{"compound": "RbFeSeS", "space_group": "C2/m", "method": "r2SCAN+rVV10", "electric field gradient Vzz at Se [×10²¹ V/m²]": -12.1, "Se quadrupolar asymmetry parameter ηQ": 0.56, "electric field gradient Vzz at S [×10²¹ V/m²]": -4.75, "S quadrupolar asymmetry parameter ηQ": 0.11, "abs(CQ) for S [MHz]": 7.97, "highest zero-field quadrupole resonance frequency of the S nuclei [MHz]": 3.99}
{"compound": "NbNi5Zn4", "space_group": "P4/mmm", "method": "r2SCAN", "electric field gradient Vzz at Nb [×10²¹ V/m²]": -4.14, "Nb quadrupolar asymmetry parameter ηQ": 0.00, "abs(CQ) for Nb [MHz]": 32.0, "highest zero-field quadrupole resonance frequency of the Nb nuclei [MHz]": 5.34}
{"compound": "Ta2Ga3Al3", "space_group": "P-4m2", "method": "r2SCAN", "electric field gradient Vzz at Ta [×10²¹ V/m²]": -22.7, "Ta quadrupolar asymmetry parameter ηQ": 0.12, "abs(CQ) for Ta [MHz]": 1740, "highest zero-field quadrupole resonance frequency of the Ta nuclei [MHz]": 372}
{"compound": "Sr2CaSiO", "space_group": "P4/mmm", "method": "r2SCAN", "electric field gradient Vzz at Sr [×10²¹ V/m²]": -6.91, "Sr quadrupolar asymmetry parameter ηQ": 0.03, "abs(CQ) for Sr [MHz]": 51.0, "highest zero-field quadrupole resonance frequency of the Sr nuclei [MHz]": 8.50, "electric field gradient Vzz at Ca [×10²¹ V/m²]": -4.82, "Ca quadrupolar asymmetry parameter ηQ": 0.00}
{"compound": "Mg3MnSe4", "space_group": "P2/c", "method": "r2SCAN", "electric field gradient Vzz at Mn [×10²¹ V/m²]": -0.075, "Mn quadrupolar asymmetry parameter ηQ": 0.03, "abs(CQ) for Mn [MHz]": 0.596, "highest zero-field quadrupole resonance frequency of the Mn nuclei [MHz]": 0.179}
{"compound": "C12H12N2Te2", "space_group": "P-1", "method": "r2SCAN+rVV10", "electric field gradient Vzz at N [×10²¹ V/m²]": -8.60, "N quadrupolar asymmetry parameter ηQ": 0.13, "abs(CQ) for N [MHz]": 4.25, "highest zero-field quadrupole resonance frequency of the N nuclei [MHz]": 3.33, "electric field gradient Vzz at Te [×10²¹ V/m²]": -84.6, "Te quadrupolar asymmetry parameter ηQ": 0.59}
{"compound": "CaMg3Ga2", "space_group": "C2/m", "method": "r2SCAN", "electric field gradient Vzz at Ca [×10²¹ V/m²]": 0.95, "Ca quadrupolar asymmetry parameter ηQ": 0.44, "abs(CQ) for Ca [MHz]": 0.937, "highest zero-field quadrupole resonance frequency of the Ca nuclei [MHz]": 0.197}
{"compound": "Y5CoGa2", "space_group": "Pbam", "method": "r2SCAN", "electric field gradient Vzz at Co [×10²¹ V/m²]": 3.63, "Co quadrupolar asymmetry parameter ηQ": 0.75, "abs(CQ) for Co [MHz]": 36.9, "highest zero-field quadrupole resonance frequency of the Co nuclei [MHz]": 7.42, "electric field gradient Vzz at Ga [×10²¹ V/m²]": 7.80, "Ga quadrupolar asymmetry parameter ηQ": 0.00}